Computed values

amorphous indium-gallium oxide (2:1 In:Ga), O atom (bonded to 2 In and 1 Ga at 1.92 to 2.18 Å), defect-free, melt-quenched sample 4
functional: r²SCAN with semicore states
remark: such values missed their lab check; a learned potential made the glass
nuclear quadrupole coupling constant C_Q of ¹⁷O: 4.82 MHz

bixbyite In2O3 (Ia-3), Be on In's site, charge -1, C1 symmetry, local vibrational mode: the highest of 3 found about its light atoms, mainly a stretch of O-Be
functional: HSE06 at r²SCAN's lattice
remark: its lab check passed, but had no case like this
harmonic wavenumber ν̃: 789 cm-1

non-crystalline In–Ga–Zn oxide with [In]:[Ga]:[Zn] = 4:1:1, O atom (bonded to 1 In, 1 Ga and 1 Zn at 1.86 to 2.07 Å), defect-free, melt-quenched sample 7
functional: LAK on r²SCAN geometries
remark: such values missed their lab check; a learned potential made the glass
nuclear quadrupole coupling constant C_Q of ¹⁷O: 4.59 MHz

amorphous SiOCN (hydrogen content 11 at.%, cell composition Si40O40N18C10H14), reaction Si-O + HCl → Si-Cl + H-O of one molecule with one Si-O bond, one bond chosen as representative, 1.62 Å long, coordination 3 O + 1 N at the attacked Si and 2 Si at the leaving O, angle at that O 120°
functional: r²SCAN+rVV10
remark: the glass is a bond-switching model; rough, as the saddle's unstable mode wasn't resolved; the attacked bond doesn't fully break; a higher saddle may lie on the way
zero-point vibrational energy (ZPVE) correction to the saddle-point energy relative to the free molecule and the gas-free glass: 0.11 eV